DFT results

Formula; Space group; Functional; Result
potassium silver neptunium chloride K3Ag2NpCl9; P-3m1; r2SCAN+U; "mean Bader basin volume (K) 24.8 Å³; mean Bader basin volume (Ag) 18.5 Å³; mean Bader basin volume (Np) 18.4 Å³; mean Bader basin volume (Cl) 34.1 Å³"
intermetallic Ba2PdAg3In4; P-4m2; r2SCAN; "mean Bader basin volume (Ba) 28.3 Å³; mean Bader basin volume (Pd) 25.4 Å³; mean Bader basin volume (Ag) 26.4 Å³; mean Bader basin volume (In) 26.0 Å³"
intermetallic Sr2Cu3AgGa4; P-4m2; r2SCAN; "mean Bader basin volume (Sr) 18.5 Å³; mean Bader basin volume (Cu) 18.5 Å³; mean Bader basin volume (Ag) 22.2 Å³; mean Bader basin volume (Ga) 19.9 Å³"
thallium barium manganese chloride Tl2BaMnCl6; P2_1/c; r2SCAN+U+rVV10; "mean Bader basin volume (Tl) 31.2 Å³; mean Bader basin volume (Ba) 26.8 Å³; mean Bader basin volume (Mn) 11.3 Å³; mean Bader basin volume (Cl) 32.0 Å³"
barium cadmium arsenide Ba3Cd2As4; C2/m; r2SCAN+rVV10; "mean Bader basin volume (Ba) 27.8 Å³; mean Bader basin volume (Cd) 22.2 Å³; mean Bader basin volume (As) 34.3 Å³"
La2CuZn4Ga3; P-4m2; r2SCAN; "mean Bader basin volume (La) 22.7 Å³; mean Bader basin volume (Cu) 17.1 Å³; mean Bader basin volume (Zn) 17.3 Å³; mean Bader basin volume (Ga) 19.9 Å³"
cesium uranium niobium oxide CsUNb2O8; P-3m1; r2SCAN+U; "mean Bader basin volume (Cs) 37.5 Å³; mean Bader basin volume (U) 15.7 Å³; mean Bader basin volume (Nb) 12.4 Å³; mean Bader basin volume (O) 20.0 Å³"
C10H16O10Zn; P-1; r2SCAN+rVV10; "mean Bader basin volume (Zn) 8.7 Å³; mean Bader basin volume (H) 4.0 Å³; mean Bader basin volume (C) 8.4 Å³; mean Bader basin volume (O) 15.3 Å³"
scandium titanium selenide Sc6TiSe8; Fm-3m; r2SCAN; "mean Bader basin volume (Sc) 11.2 Å³; mean Bader basin volume (Ti) 11.9 Å³; mean Bader basin volume (Se) 29.9 Å³"
lanthanum palladium gallium silicide LaPd2GaSi; P4/nmm; r2SCAN; "mean Bader basin volume (La) 21.1 Å³; mean Bader basin volume (Pd) 20.8 Å³; mean Bader basin volume (Ga) 16.3 Å³; mean Bader basin volume (Si) 15.6 Å³"
vanadium chromium germanide V2CrGe6; C222; r2SCAN; "mean Bader basin volume (V) 10.7 Å³; mean Bader basin volume (Cr) 11.3 Å³; mean Bader basin volume (Ge) 16.3 Å³"
intermetallic ScZrAu2; Pm; r2SCAN; "mean Bader basin volume (Sc) 11.1 Å³; mean Bader basin volume (Zr) 14.7 Å³; mean Bader basin volume (Au) 27.5 Å³"
intermetallic CoNi7Cu4; P-3m1; r2SCAN; "mean Bader basin volume (Co) 10.4 Å³; mean Bader basin volume (Ni) 10.8 Å³; mean Bader basin volume (Cu) 10.8 Å³"
YCm5N6; C2/m; r2SCAN; "mean Bader basin volume (Y) 13.3 Å³; mean Bader basin volume (Cm) 17.6 Å³; mean Bader basin volume (N) 14.6 Å³"
intermetallic PdAgZn6; P-6m2; r2SCAN; "mean Bader basin volume (Pd) 18.0 Å³; mean Bader basin volume (Ag) 17.4 Å³; mean Bader basin volume (Zn) 13.2 Å³"
CuHgSBr; Pbam; r2SCAN; "mean Bader basin volume (Cu) 15.1 Å³; mean Bader basin volume (Hg) 24.0 Å³; mean Bader basin volume (S) 23.1 Å³; mean Bader basin volume (Br) 32.5 Å³"